Task: estimate the PBEsol result for Ir2Ni2SiGe3 in Pm (+2% biaxial strain in the (001) plane).
Answer: V/N 14 Å³ per atom

Q: What does PBEsol give for MoWNb in P3m1 (external pressure of 2 GPa)?
A: The V/N is 16 Å³ per atom.